DFT results

| Crystal | System | Theory | Remark | Mean Born effective charge of Zn along a [e] | Mean Born effective charge of Zn along b [e] | Mean Born effective charge of Zn along c [e] | Mean Born effective charge of Ca along a [e] | Mean Born effective charge of Ca along b [e] | Mean Born effective charge of Ca along c [e] |
|---|---|---|---|---|---|---|---|---|---|
| CaO in the rock-salt structure with Zn occupying 2 of the 16 Ca sites in the cell | one quasi-random cell, stress-free, space group Fmm2, pseudocubic axes a ≤ b ≤ c | PBEsol on r²SCAN+rVV10 geometries | not checked against measurements | 2.35 | 2.33 | 2.33 | 2.38 | 2.38 | 2.38 |